Crystal; Space group; System; Functional; Result
2H-silver aluminum oxide; -; aluminum-site arsenic, 12.5% As-doped; HSE06; "lattice constant a 2.934 Å; lattice constant c 12.27 Å; mean distance from the doped site to its 6 nearest neighbours 2.075 Å; change in volume per atom 3.647 %"
TiSnPt₂Se₈; P3m1; neutral tin-on-platinum antisite (site 1 of 2), supercell of 36 atoms; r²SCAN; density of states within about 0.4 eV of the Fermi level 0.180 states/eV per atom
Fe₅Co; P4/mmm; -; WC; "density of states within about 0.4 eV of the Fermi level 0.865 states/eV per atom; spin polarisation near the Fermi level 14.86 %; largest spin moment on one atom 2.537 μB"
Al4Hf2ZrC6; R-3m; neutral Zr-on-Hf antisite, 52-atom cell, from the pure elements; PBEsol; formation energy 0.10 eV
TiCo₂NiSi₂; P2₁/m; -; MACE-MPA-0 (machine-learned potential); bulk modulus 194 GPa
body-centered cubic gold; -; substitutional rhodium impurity, on 1 of 32 sublattice sites; r²SCAN; "lattice constant a 3.270 Å; mean distance from the doped site to its 8 nearest neighbours 2.803 Å; change in volume per atom -0.740 %"
CsLaIn₂I₆; R3; -; HSE06; formation energy -1.32 eV per atom
(112̄0)-oriented NbCoGe surface; P6₃mc; 8.0 Å thick; r²SCAN; surface energy 2.49 J/m²